Compound	Case	Functional	Remark	C_Q(⁶⁷Zn) [MHz]
glassy InGaZnO₄	Zn atom (bonded to 4 O; 3.58 Å from the defect) at an O vacancy holding one H (charge -1; as H on metal; the missing O was bonded to 2 Ga and 1 Zn; nearest metals Ga at 1.6 Å, Zn at 1.6 Å, Ga at 1.9 Å, Zn at 3.6 Å and Ga at 3.8 Å)	HSE06 on r2SCAN geometries	such values missed their lab check; a learned potential made the glass; metals trap two of the electrons, and in HSE06 such forms are almost never as stable as charge +1; includes a lasting rearrangement of the glass	27.9